First-principles data

- ZrIr₂Si (Cmcm): r2SCAN density 13.48 g/cm³, energy above competing phases 35 meV/atom, cohesive energy 7.16 eV/atom, states at Fermi level 0.56 per eV per atom